| crystal | space group | theory | result |
|---|---|---|---|
| Pd4In3 | R-3 | r2SCAN | calculated density 10.66 g/cc; signed distance to the hull of all other phases (positive above) 21 meV per atom; cohesion energy 3.94 eV per atom; DOS(EF) 0.37 per eV per atom |
| In₄SnTe₇ | #7 | HSE06 | theoretical VBM–CBM gap 1.82 eV |